- free-standing Hf0.5Zr0.5O2 slab (parent phase: monoclinic P21/c, orientation: (110), cation layers: 8), Hf and Zr in alternate planes, with 1 × (O replaced by NH) on each face per 38 Å² cell: r²SCAN+rVV10 (remark: not checked against measurements; sensitive to the arrangement of H) mean bond length of NH bound to 3 cations (at the face with the higher vacuum level) 2.22 Å, mean Bader charge of NH bound to 3 cations (at the face with the higher vacuum level) -1.20 e, mean bond length of O bound to 2 cations (at the face with the higher vacuum level) 1.98 Å, mean Bader charge of O bound to 2 cations (at the face with the higher vacuum level) -1.26 e, mean bond length of O bound to 3 cations (at the face with the higher vacuum level) 2.10 Å, mean Bader charge of O bound to 3 cations (at the face with the higher vacuum level) -1.32 e
- free-standing ZrO2 slab (parent phase: monoclinic P21/c, orientation: (-101), cation layers: 8), with 3 × (O replaced by NH) on each face per 35 Å² cell: r²SCAN+rVV10 (remark: not checked against measurements) mean bond length of NH bound to 3 cations (at the surface) 2.22 Å, mean Bader charge of NH bound to 3 cations (at the surface) -1.21 e, mean bond length of NH2 bound to 2 cations (at the surface) 2.32 Å, mean Bader charge of NH2 bound to 2 cations (at the surface) -0.65 e, mean bond length of O bound to 3 cations (at the surface) 2.10 Å, mean Bader charge of O bound to 3 cations (at the surface) -1.32 e
- free-standing HfO2 slab (parent phase: monoclinic P21/c, orientation: (011), cation layers: 8), with 1 × (O replaced by NH) on each face per 37 Å² cell: r²SCAN+rVV10 (remark: not checked against measurements) mean bond length of NH bound to 3 cations (at the surface) 2.30 Å, mean Bader charge of NH bound to 3 cations (at the surface) -1.23 e, mean bond length of O bound to 2 cations (at the surface) 1.97 Å, mean Bader charge of O bound to 2 cations (at the surface) -1.22 e, mean bond length of O bound to 3 cations (at the surface) 2.10 Å, mean Bader charge of O bound to 3 cations (at the surface) -1.32 e
- unsupported w-AlN(10-10) film (P6_3mc, 6 cation layers), 2×1 cell, with 4 H2O taken up on each face per 31 Å² cell: r²SCAN+rVV10 (remark: not checked against measurements) mean bond length of NH bound to 3 cations (at the surface) 1.89 Å, mean Bader charge of NH bound to 3 cations (at the surface) -1.61 e, mean bond length of NH2 bound to 1 cation (at the surface) 1.83 Å, mean Bader charge of NH2 bound to 1 cation (at the surface) -0.77 e, mean bond length of NH3 bound to 1 cation (at the surface) 1.98 Å, mean Bader charge of NH3 bound to 1 cation (at the surface) 0.00 e